First-principles data

According to DFT-r2SCAN, VWC2 (P-6m2) (+6.75% shear strain between [1-100] and [0001]) has a density of states at the Fermi level of 0.514 states/eV per atom and a mean Fermi velocity of 4.857 10⁵ m/s. According to rSCAN, HfFeSe (No. 216) (uniaxial strain ∥ [111]: +2.4%) has a density of states at the Fermi level of 0.035 states/eV per atom.